First-principles data

formula  space group  system  method  remark  result
monoclinic Ge4 S1 Se1 Te2  Pm  point defect V(Te)× (site 1 of 2), 32-atom cell, μi = μi(pure element)  r2SCAN+rVV10  doubtful: it includes the strain energy of another functional's geometry  ΔEf 2.33 eV
Si4GeC3  P-43m  -  PET-MAD-S 1.6 (machine-learned potential)  -  atomic volume 12.5 A^3/atom
MoReS4  Cm  sheet, 1 layer  PET-OMAD-S (machine-learned potential)  doubtful: it includes the strain energy of another functional's geometry  enthalpy of formation -0.68 eV per atom
tetragonal Cu1 P1 Si1 Zr1  P4/nmm  (100) face, film 7.1 angstroms in thickness  PBEsol  -  average nearest-neighbour interatomic distance 2.418 Å; film thickness measured between the outermost atomic centers 5.609 Å; shortest nearest-neighbor distance 2.262 Å